DFT results

| Crystal | System | Functional | Remark | H-Cl distance at the transition state (a bond that the reaction forms) [Å] | Ti-S distance at the transition state (a bond that the reaction forms) [Å] | S-H distance at the transition state (a bond that the reaction breaks) [Å] | Ti-Cl distance at the transition state (a bond that the reaction breaks) [Å] | Lower bound on the transition state's imaginary frequency [cm-1] |
|---|---|---|---|---|---|---|---|---|
| zinc-blende ZnS(110) surface at a H2S coverage of one per top Zn, with one third of the H2S present as SH + H | reaction S-H* + TiCl4 → S-TiCl3* + HCl (first ligand exchange), 1.22 nm² simulation cell | r²SCAN+rVV10 | the reference surface relaxed to a lower form | 1.46 | 2.65 | 1.74 | 2.71 | 125 |